Computed values

rev-vdW-DF2 run on amorphous SiO2 with 4.1 OH/nm², band of the Si-O stretch of OH bonded to Hf and Si (one mode per cell) at the reacting site before the step O-H* + O-HfCl3* → (O)2HfCl2* + HCl (earlier: HfCl4 binds at O-H and loses Cl as HCl), slab model with a cell area of 1.5 nm² (remark: such values missed their lab check in r2SCAN+rVV10; one small patch, and a learned potential made the glass) finished: harmonic wavenumber = 821 cm-1
r2SCAN meta-GGA run on reduced-density amorphous InGaZnO4 (ρ = 4.75 g cm⁻³), Ga atom (bonded to 4 O; 3.70 Å from the defect) at an O vacancy (charge +2; the missing O was bonded to 1 In and 2 Zn; nearest metals In at 2.3 Å, Zn at 2.5 Å, Zn at 2.8 Å, Ga at 3.2 Å and Ga at 3.4 Å) (remark: such values missed their lab check; a learned potential made the glass; the sign means little, as η is near 1) finished: quadrupole coupling C_Q of ⁷¹Ga = 13.6 MHz, field-gradient asymmetry η = 0.91